DFT results

Formula, Space group, Method, Remark, ΔE_mix vs. Fm-3m Li2O and Fm-3m Na2O [meV atom⁻¹]
ordered Na1.25Li0.75O, P-43m, AM05, doubtful: it includes the strain energy of another functional's geometry, 114.0